Computed values

When Ba2PdWO6 (Fm-3m) is calculated with r2SCAN+U, the largest atomic moment is 1.27 μB, the magnetisation is 0.00 T and the lead of parallel spins over the best other order is -95 meV per magnetic atom.
When Cs4IrO4 (C2/m) is calculated with DFT (r2SCAN), the theoretical band gap is 1.0 eV.
When Cu4NaSe4 (P63/mmc, No. 194) is calculated with DFT (r2SCAN), the energy of formation is -0.4 eV/atom.
When MnIr2Ge (Fm-3m, No. 225) is calculated with DFT (r2SCAN), the density is 15.15 g/cm³ and the cohesive energy is 5.65 eV/atom.
When Ra2LaTaO6 (C2/m) is calculated with hybrid DFT (HSE06), the volume is 17 Å³/atom.
When Cd2Ca2KP3 (R-3m, No. 166) is calculated with r2SCAN+rVV10, the volume is 25 Å³/atom.
We ran hybrid DFT (HSE06) on CeRaO3 (Imma, No. 74) and found that its theoretical least direct gap is 4.09 eV.
When TiZrF6 (Fm-3m, No. 225) is calculated with DFT (r2SCAN), the energy of formation is -3.7 eV/atom.
When Ga3Ru2La (P6/mmm, No. 191) is calculated with DFT (r2SCAN), the net moment is 0.0 μB/atom.
We ran DFT (r2SCAN) on BaAl2NF5 (Immm) and found that its volume is 13 Å³/atom.
We ran hybrid DFT (HSE06) on Tb3ScS6 (R3) (remark: 4f levels left out) and found that its theoretical band gap is 3.1 eV.
When FePSe (P21/c, No. 14) is calculated with hybrid DFT (HSE06), the theoretical band gap is 0.9 eV.
When B14Se5 (Cm) (start: r²SCAN) is calculated with G0W0 from r2SCAN, the least direct gap by G0W0 from r2SCAN is 3.54 eV and the excess of the least direct gap over the band gap by G0W0 from r2SCAN is 0.21 eV.
We ran DD-RSH-CAM with spin-orbit coupling on K3As (P63/mmc, No. 194) and found that its theoretical band gap is 1.1 eV.
We ran DFT (r2SCAN) on GdMnRuH6 (F-43m) and found that its density is 6.50 g/cm³, its energy above competing phases is -5 meV/atom, its cohesive energy is 3.43 eV/atom and its states at Fermi level is 0.23 per eV per atom.
When CuAl2-type FeGe2 is calculated with DFT-PBEsol, the volume is 14 Å³/atom.
We ran r2SCANh on Zn2SiS4 (I-42m, No. 121) and found that its energy of formation is -0.9 eV/atom.
When Na4BCO3 (P-31m, No. 162) is calculated with DFT-PBE, the energy of formation is -1.3 eV/atom.
We ran hybrid DFT (HSE06) on CsCaMgCl5 (C2/c) and found that its theoretical band gap is 6.7 eV.
We ran optB86b-vdW on gamma-PdCl2 and found that its net moment is 0.0 μB/atom.
When the (10-11) surface of RhB (P63/mmc) is calculated with DFT (r2SCAN), the surface energy is 2.0 J/m2.
We ran DFT-PBE on Ba3SiO5 (I4/mcm) and found that its density is 5.62 g/cm³, its energy above competing phases is 2 meV/atom and its cohesive energy is 5.75 eV/atom.
When Li4VO4F (P-1) is calculated with DFT (r2SCAN), the energy of formation is -2.7 eV/atom.
We ran DFT (r2SCAN) on ScTl3F6 (Fm-3m, No. 225) and found that its volume is 20 Å³/atom.